Formula	Space group	System	Theory	Result
Ge₂O₈SiTi	Pmmm, no. 47	-	MACE-MPA-0+D3(BJ) (machine-learned potential)	G_VRH 140.4 GPa; VRH Young's modulus 349.9 GPa; Poisson's ratio from the Hill-averaged bulk and shear moduli 0.246; aggregate compressional wave velocity VP 8.980 km s⁻¹; S-wave velocity of the polycrystalline material 5.213 km s⁻¹; θD from elastic constants 817.4 K
CuRu₈	I4/mmm, no. 139	-	PET-OMat-S (machine-learned potential)	G_VRH 147.8 GPa; VRH Young's modulus 373.7 GPa; C11 466.4 GPa; C12 126.2 GPa; C13 195.8 GPa; C33 403.2 GPa
Be₂Hg₃Se₂Te₃	R3m, no. 160	-	PET-OMat-S (machine-learned potential)	G_VRH 14.57 GPa; VRH Young's modulus 39.11 GPa; C11 53.28 GPa; C12 30.75 GPa; C13 31.41 GPa; C33 88.52 GPa
C7H8N4Te	P21	-	r²SCAN+D3(BJ)	G_VRH 3.34 GPa; VRH Young's modulus 8.53 GPa; Poisson's ratio from the Hill-averaged bulk and shear moduli 0.279
Co₄Pt₂TaTi	Pmm2, no. 25	-	PET-OMat-S (machine-learned potential)	G_VRH 116.1 GPa; VRH Young's modulus 292.9 GPa; Poisson's ratio from the Hill-averaged bulk and shear moduli 0.261; aggregate compressional wave velocity VP 5.161 km s⁻¹; S-wave velocity of the polycrystalline material 2.935 km s⁻¹; θD from elastic constants 411.4 K
Fe₅Mo	P-62m, no. 189	-	MACE-MPA-0 (machine-learned potential)	G_VRH 17.03 GPa; VRH Young's modulus 48.20 GPa; C11 149.0 GPa; C12 143.4 GPa; C13 30.06 GPa; C33 168.2 GPa
C₆H₅IN₂	P-1, no. 2	-	PET-MAD-S 1.6+D3(BJ) (machine-learned potential)	G_VRH 8.43 GPa; VRH Young's modulus 20.39 GPa; Poisson's ratio from the Hill-averaged bulk and shear moduli 0.210
CaBaTi2O6	P4mm	on the lattice of CaPbTi2O6	PBEsol	G_VRH 49.39 GPa; VRH Young's modulus 126.7 GPa; C11 313.4 GPa; C12 136.4 GPa; C13 95.00 GPa
F₆InNiTl	P312, no. 149	lattice parameters set to TlNiGaF₆ values	r2SCAN	G_VRH 11.67 GPa; VRH Young's modulus 32.95 GPa; C11 85.89 GPa; C12 63.70 GPa; C13 51.99 GPa; C33 66.02 GPa
Al₃CoIrNiZr₃	P-62m, no. 189	-	SevenNet-0 (machine-learned potential)	G_VRH 19.12 GPa; VRH Young's modulus 54.73 GPa; highest Γ-point phonon frequency of the simulation cell 279.2 cm⁻¹; energy relative to the P-6 ordering -4.586 meV atom⁻¹; Poisson's ratio from the Hill-averaged bulk and shear moduli 0.431; aggregate compressional wave velocity VP 4.638 km s⁻¹
Lu₂S₇Zr₂	Fd-3m, no. 227	lattice parameters set to La₂Zr₂S₇ values	SevenNet-0 (machine-learned potential)	G_VRH 19.91 GPa; VRH Young's modulus 53.42 GPa; C11 111.0 GPa; C12 28.88 GPa; C44 11.70 GPa; Poisson's ratio from the Hill-averaged bulk and shear moduli 0.342
BiGaS₂	R-3m, no. 166	-	MACE-MPA-0 (machine-learned potential)	G_VRH 19.05 GPa; VRH Young's modulus 49.78 GPa; C11 78.02 GPa; C12 32.80 GPa; C13 33.90 GPa; C33 44.69 GPa